Crystal, Symmetry, Theory, Remark, E_form [eV atom⁻¹]
SnInCu2Pd2, I4mm, DFT (r2SCAN), -, -0.25
CuSnBaSe3, P21/m, DFT (r2SCAN), -, -0.99
Au2Cu, I4/mmm, r2SCAN+SOC, doubtful: it includes the strain energy of another functional's geometry, -0.06
InAlPSb, P3m1, BLYP, -, -0.30
Zn3HgCd2Se6, P3m1, PET-OMat-S (machine-learned potential), -, -0.57
Y5PtAu4, P4/mmm, MS-PBEl, doubtful: it includes the strain energy of another functional's geometry, -1.01
Ca3As2P, P-62m, hybrid DFT (HSE06), -, -1.20
InBa2Te4, P21/m, hybrid DFT (HSE06), doubtful: it includes the strain energy of another functional's geometry, -1.30